DFT results

| compound | symmetry | theory | bulk modulus [GPa] |
|---|---|---|---|
| Tl2Te | P-3m1 | DFT-r2SCAN | 17 |